the reaction Ir(C2H5)(CO)3* → Ir(CO)3* + C2H5* on Al/Ir-terminated IrAl(110) | rev-vdW-DF2 | breaking Ir-C bond distance at the TS: 2.52 Å | imaginary frequency of the transition state (magnitude, rigid slab): 129 1/cm | net atomic Bader charges summed over the adsorbate in the transition state: -1.08 e | ΔZPE‡ (forward): -0.10 eV